Formula; Space group; Method; Result
Fe3CoNi2Ge3; Amm2; SevenNet-l3i5 (machine-learned potential); "polycrystalline shear modulus in the Voigt-Reuss-Hill approximation 39.42 GPa; VRH Young's modulus 106.9 GPa; Γ-point frequency of the computational cell's topmost phonon branch 291.5 cm-1; isotropic Poisson ratio (VRH) 0.356; aggregate compressional wave velocity V_P 4.610 km/s; isotropic aggregate V_S 2.180 km/s"
Ca2Co2BC; Imma; SevenNet-0 (machine-learned potential); "polycrystalline shear modulus in the Voigt-Reuss-Hill approximation 23.27 GPa; VRH Young's modulus 60.04 GPa; Γ-point frequency of the computational cell's topmost phonon branch 582.2 cm-1; mixing energy relative to CaCoC and CaCoB in the P4/nmm structure -4.222 meV per atom; isotropic Poisson ratio (VRH) 0.290; aggregate compressional wave velocity V_P 4.697 km/s"
MnFe3Co3; Fmm2; MEAM (force field); "polycrystalline shear modulus in the Voigt-Reuss-Hill approximation 64.60 GPa; VRH Young's modulus 174.4 GPa; isotropic Poisson ratio (VRH) 0.350"
CdC2N2S2; C2/c; PBEsol; "polycrystalline shear modulus in the Voigt-Reuss-Hill approximation 6.04 GPa; VRH Young's modulus 15.46 GPa; isotropic Poisson ratio (VRH) 0.280; aggregate compressional wave velocity V_P 2.604 km/s; isotropic aggregate V_S 1.439 km/s; Debye temperature from elastic wave velocities 180.2 K"
Mn6Fe3CoNi2; Cm; MEAM (force field); "polycrystalline shear modulus in the Voigt-Reuss-Hill approximation 49.86 GPa; VRH Young's modulus 135.5 GPa; Γ-point frequency of the computational cell's topmost phonon branch 258.3 cm-1; mixing energy relative to Mn2FeNi and Mn2FeCo in the Cm structure 0.296 meV per atom; isotropic Poisson ratio (VRH) 0.359; aggregate compressional wave velocity V_P 5.366 km/s"
Ti2IrRh5; I4/mmm; PET-MAD-S 1.6 (machine-learned potential); "polycrystalline shear modulus in the Voigt-Reuss-Hill approximation 128.2 GPa; VRH Young's modulus 322.6 GPa; Γ-point frequency of the computational cell's topmost phonon branch 265.7 cm-1; mixing energy relative to TiIr3 and TiRh3 in the Pm-3m structure -4.518 meV per atom; isotropic Poisson ratio (VRH) 0.258; aggregate compressional wave velocity V_P 5.761 km/s"
PdNi7; R-3m; EAM (force field); "polycrystalline shear modulus in the Voigt-Reuss-Hill approximation 72.09 GPa; VRH Young's modulus 189.7 GPa; C11 294.7 GPa; C12 124.1 GPa; C13 100.5 GPa; C33 301.6 GPa"
In5N2P3; Cm; SevenNet-l3i5 (machine-learned potential); "polycrystalline shear modulus in the Voigt-Reuss-Hill approximation 28.72 GPa; VRH Young's modulus 76.07 GPa; isotropic Poisson ratio (VRH) 0.324; Vickers hardness H_V from an empirical formula 4.337 GPa; aggregate compressional wave velocity V_P 4.508 km/s; isotropic aggregate V_S 2.300 km/s"
FeCoNi5Pt; Immm; EAM (force field); "polycrystalline shear modulus in the Voigt-Reuss-Hill approximation 70.72 GPa; VRH Young's modulus 188.8 GPa; Γ-point frequency of the computational cell's topmost phonon branch 305.9 cm-1; mixing energy relative to FeCoPt6 and FeCoNi6 in the Fm-3m structure -35.99 meV per atom; isotropic Poisson ratio (VRH) 0.335; aggregate compressional wave velocity V_P 5.044 km/s"
Ti3Mn4Cr; Im-3m; MACE-MPA-0 (machine-learned potential); "polycrystalline shear modulus in the Voigt-Reuss-Hill approximation 72.06 GPa; VRH Young's modulus 191.9 GPa; C11 332.7 GPa; C12 117.9 GPa; C44 54.87 GPa; Γ-point frequency of the computational cell's topmost phonon branch 296.8 cm-1"
Ca8BiAs3O2; Amm2; SevenNet-l3i5+D3(BJ) (machine-learned potential); "polycrystalline shear modulus in the Voigt-Reuss-Hill approximation 28.35 GPa; VRH Young's modulus 72.71 GPa; Γ-point frequency of the computational cell's topmost phonon branch 436.7 cm-1; mixing energy relative to Ca4Bi2O and Ca4As2O in the I4/mmm structure 17.97 meV per atom; isotropic Poisson ratio (VRH) 0.282; aggregate compressional wave velocity V_P 4.826 km/s"
ScZr5Rh6; Cmmm; MACE-MPA-0 (machine-learned potential); "polycrystalline shear modulus in the Voigt-Reuss-Hill approximation 32.67 GPa; VRH Young's modulus 91.48 GPa; isotropic Poisson ratio (VRH) 0.400; aggregate compressional wave velocity V_P 4.757 km/s; isotropic aggregate V_S 1.940 km/s; Debye temperature from elastic wave velocities 250.3 K"
ScURe4; P63mc; MACE-MPA-0 (machine-learned potential); "polycrystalline shear modulus in the Voigt-Reuss-Hill approximation 27.82 GPa; VRH Young's modulus 80.24 GPa; Γ-point frequency of the computational cell's topmost phonon branch 235.4 cm-1; isotropic Poisson ratio (VRH) 0.442; aggregate compressional wave velocity V_P 4.109 km/s; isotropic aggregate V_S 1.323 km/s"
Fr2Na3I5; C2/m; r2SCAN; "polycrystalline shear modulus in the Voigt-Reuss-Hill approximation 5.72 GPa; VRH Young's modulus 14.88 GPa; isotropic Poisson ratio (VRH) 0.301; aggregate compressional wave velocity V_P 2.175 km/s; isotropic aggregate V_S 1.161 km/s"
VFe2Pd4Pt2; C2/m; MACE-MPA-0 (machine-learned potential); "polycrystalline shear modulus in the Voigt-Reuss-Hill approximation 75.11 GPa; VRH Young's modulus 198.2 GPa; Γ-point frequency of the computational cell's topmost phonon branch 243.4 cm-1; mixing energy relative to VFe2Pd6 and VFe2Pt6 in the Fmmm structure -8.067 meV per atom; isotropic Poisson ratio (VRH) 0.319; aggregate compressional wave velocity V_P 4.769 km/s"
Al3InN4; Amm2; r2SCAN; "polycrystalline shear modulus in the Voigt-Reuss-Hill approximation 86.63 GPa; VRH Young's modulus 223.8 GPa; mixing energy relative to AlN and InN in the P42/mnm structure 79.27 meV per atom; isotropic Poisson ratio (VRH) 0.292; Vickers hardness H_V from an empirical formula 13.08 GPa; aggregate compressional wave velocity V_P 8.255 km/s"